unsupported 5-cation-layer (111) slab cleaved from ferroelectric o-ZrO2 (Pca21), polar c axis, coverage of 4 H2O per 46 Å² on each face by r2SCAN+rVV10 (remark: not checked against measurements; includes the effect of the field from its faces' net charge) => excess stress per face along the cell's 7.17 Å edge (positive if tensile) -0.72 N/m, excess stress per face perpendicular to the cell's 7.17 Å edge (positive if tensile) -0.09 N/m